DFT results

DFT-r2SCAN gives BaAlGe (P-6m2) an rms electron velocity at the Fermi level of 5.34 10⁵ m/s, a ħω_p,a of 3.85 eV, an intraband plasma frequency for b-axis polarisation of 3.85 eV and a c-axis plasma frequency of 2.47 eV.